LDA+U predicts that PbVSe3 in No. 221 (remark: not the ground state; doubtful) has a net magnetic moment of 0.35 μB/atom.